DFT results

Crystal	Functional	Remark	Energy of Zn in the substitutional position above its ground-state configuration there [eV]	Energy difference between the substitutional Zn–vacancy pair on Ru sites and the most stable state of Zn there [eV]
Zn diffusion along the symmetric tilt grain boundary of hcp Ru with boundary plane (20-21) and tilt axis [1-210]	DFT-PBEsol	the same calculation in r2SCAN missed its lab check	0.00	1.89